compound & symmetry & system & method & remark & length of the most stretched Ge–N bond at 0% tensile strain [Å] & length of the most stretched Ge–N bond at 1% tensile strain [Å] & length of the most stretched Ge–N bond at 2.5% tensile strain [Å] & length of the most stretched Ge–N bond at 5% tensile strain [Å] & length of the most stretched Ge–N bond at 7.5% tensile strain [Å] & length of the most stretched Ge–N bond at 10% tensile strain [Å] \\
\hline
GaN & P63mc & ordered alloy with Ge substituting for 1 of 8 Ga atoms, wurtzite phase, neutral Ga7GeN8 cell with P3m1 symmetry, under uniaxial tensile stress in the [0001] direction & r2SCAN & run without spin, though a magnetic state lies lower at the highest stress & 1.952 & 1.967 & 1.992 & 2.044 & 2.112 & 2.201 \\